First-principles data

Task: estimate the rev-vdW-DF2//r2SCAN+rVV10 result for the ligand transfer F* + SiCl4 → Cl* + SiFCl3, which hands Cl to a top Al atom (originally bonded to 5 F) on alpha-AlF₃ (011̄2), 5-fold coordinated site (1.92 nm² surface cell) (remark: not checked against measurements).
Answer: relative energy of the most stable bound configuration found, referenced to the separated reactants -1.07 eV